Computed values

[DFT-HSE06] CaCu6O8 (Fm-3m, cubic) (remark: doubtful: a missing or small moment may come from starting with too little spin, or none): density of states within about 0.4 eV of the Fermi level = 0.349 states/eV per atom
[DFT-r2SCAN] Ag4Al3, (100)-oriented film, approx. thickness: 11 Å, orientation: {211} (parent cubic basis), substitution: Cu for outermost Ag: density of states within about 0.2 eV of the Fermi level = 0.346 states/eV per atom
[AM05] AuAg5 (P4/mmm, tetragonal), (110) facet, 8.2 Å thick: theoretical band gap = 0.0 eV
[DFT-r2SCAN] SrYIr4 (F-43m), Ba substituting for Sr, 1 in 4: density of states within about 0.4 eV of the Fermi level = 0.731 states/eV per atom
[vdW-DF] Hf2ZrS4Te2 (P-3m1, trigonal), neutral Te vacancy, 36-atom simulation cell, with respect to the elemental phases (remark: doubtful: it includes the strain energy of another functional's geometry): formation energy = 2.5 eV
[DFT-HSE06] Ga3AlP3As (Pmm2), (010) surface, 9.7 Å film: theoretical band gap = 1.5 eV
[DFT-r2SCAN] Ca4GeSe5 (I4, tetragonal): volume = 26 Å³/atom
[DFT (LDA)] Cd5HgSeTe5 (P3m1, trigonal), neutral Cd vacancy (site 4 of 5), 36-atom host supercell (remark: doubtful): net spin moment of the cell = 0.000 μB
[vdW-DF2] Mg6CuGa2 (P-62m, hexagonal), neutral Mg vacancy (13-fold site), 27-atom host supercell: density of states within about 0.4 eV of the Fermi level = 0.369 states/eV per atom
[DFT-HSE06] Y5RhAu4 (P4/mmm, tetragonal), (101) facet, 10.3 Å thick (remark: doubtful): density of states within about 0.2 eV of the Fermi level = 0.581 states/eV per atom
[DFT-PBEsol] Pt4Pd5Zn (Pmmm, orthorhombic), (110) facet, 6.7 Å thick: work function = 5.5 eV
[DFT-PBEsol] ScPtGe (Pnma, orthorhombic), (001) facet, 7.4 Å thick: density of states within about 0.2 eV of the Fermi level = 0.545 states/eV per atom
[r2SCAN+D3(BJ)] Hf2ZrSe4Te2 (Cm, monoclinic): formation energy = -1.4 eV/atom
[DFT-r2SCAN] TaMo3 (P4/nmm, tetragonal), (101) facet, 9.2 Å thick: work function = 3.8 eV
[PBEsol+D3(BJ)] NaCl-type gallium phosphide, (001) facet, 7.6 Å thick (remark: doubtful: it includes the strain energy of another functional's geometry): surface energy = 1.0 J/m2 [observed: GaP (zinc-blende, F-43m): surface energy 1.9 J/m² ((110) face)]
[r2SCAN+D3(BJ)-ATM] ZrPd12Bi3 (P4/mmm, tetragonal), neutral Pd vacancy (site 1 of 5), 32-atom host supercell: density of states within about 0.4 eV of the Fermi level = 0.519 states/eV per atom
[DFT-PBEsol] Cr2Fe4AlGa (P-4m2, tetragonal) (remark: doubtful): magnetic moment = 0.6 μB/atom
[DFT-r2SCAN] ScIrAu2 (P4/mmm, tetragonal), neutral H at an interstitial site, 32-atom simulation cell, with respect to the elemental phases: formation energy = 0.8 eV
[DFT-HSE06] Ti2In5 (P4/mbm, tetragonal), substitutional Sn on the Ti site, 1-in-8 replacement (remark: doubtful: it includes the strain energy of another functional's geometry): substitution energy = 1.7 eV
[PBEsol+DMFT] MgFe4Sn6 (I-42m, tetragonal): largest lasting moment of a d shell in the paramagnet = 1.223 μB, largest instantaneous moment of a d shell = 2.039 μB, mass enhancement of the quasiparticles = 3.051
[DFT-r2SCAN] Zr3S (I-4, tetragonal): volume = 19 Å³/atom
[r2SCAN+SOC] La4GaSb (C2/c, monoclinic): formation energy = -0.7 eV/atom
[DFT-PBEsol] NaSrRu2O6 (Pmc21, orthorhombic), neutral Sr vacancy, 40-atom host supercell: largest spin moment on one atom = 0.603 μB
[DFT-r2SCAN] SrAg6Zn6 (C2/m, monoclinic), neutral Ag vacancy (site 1 of 3), 26-atom simulation cell, with respect to the elemental phases: formation energy = 0.8 eV
[DFT-r2SCAN] SnGe (P63mc), (10-10) surface, 7.5 Å film, hydrogen-capped: ionization potential = 4.6 eV
[DFT (LDA)] YO2 (C2/m), (010) surface, 5.6 Å film: electron affinity = 1.8 eV
[HISS] Ni5GeS2 (I4/mmm, tetragonal), nanosheet, thickness 1 layer: work function = 5.8 eV
[DFT-HSE06] Cs2Rb2HgBi2 (R-3m, rhombohedral), substitutional Sn on the Bi site, 1-in-8 replacement: net spin moment of the cell = 1 μB, largest spin moment on one atom = 0.269 μB
[DFT-HSE06] Y6NiIn2 (P-62m, hexagonal), substitutional Zr on the Y site (14-fold site), 1-in-18 replacement: substitution energy = 0.3 eV
[HSE12s] Pd3CuZn (Cmcm) (remark: doubtful): density of states within about 0.2 eV of the Fermi level = 0.252 states/eV per atom
[DFT-PBEsol] Pd6InBi2 (P-62m), (10-10) surface, 6.5 Å film: work function = 4.4 eV
[optPBE-vdW] Cd4Sn2Se3S5 (Pm, monoclinic): electron effective mass = 0.19 m_e